Task: estimate the PBEsol ΔSCF on r²SCAN geometries result for a pair made of a Ge dopant on an Al site and a F dopant on an O site (GeAl–FO) in alpha-Al2O3 in R-3c (charge 0, atom: Al with 5 O at 1.80 to 1.99 Å and 1 F at 1.91 Å, 1.9 Å from the defect) (remark: such values missed their lab check, which had only other elements).
Answer: EB(Al 2p) − EB(Al 2p, perfect crystal) 0.40 eV